DFT results

compound, space group, case, method, result
AuAlSb4O12, P2/m, -1.6% biaxial strain in the (010) plane, PBE, d_max from O to its first coordination shell 2.200 Å; strain perpendicular to the (010) plane 1.520 %
NiAs-type NiBi, P63/mmc, -1% uniaxial strain along [0001], PBEsol, lowest Γ-point phonon frequency excluding acoustic modes (imaginary reported as negative) 96.68 cm-1
NiCuIn2, P2/m, -, MACE-MPA-0 (machine-learned potential), lowest Γ-point phonon frequency excluding acoustic modes (imaginary reported as negative) 43.64 cm-1
Hf2NbMoSi4, Pmmm, -, PBE, heat of formation -0.28 eV atom⁻¹
B2 MgLu, Pm-3m, -, LDA (VWN), theoretical VBM–CBM gap 0.00 eV
InAlTe2, R-3m, -2.4% uniaxial strain along [11-20], PBE, unit-cell parameter a 4.158 Å; cell length c 23.64 Å; density ρ 5.679 g/cc; avg. NN distance rNN 2.965 Å; shortest Al–X distance (X in the first shell) 2.831 Å; d_max from Al to its first coordination shell 2.874 Å
AuHO2, -, "sheet, -1.5% uniaxial strain along a shortest lattice vector", PBEsol, theoretical smallest direct gap 1.904 eV
PbHgSeTe, R3m, -, r2SCAN, volume per atom 30.1 A^3/atom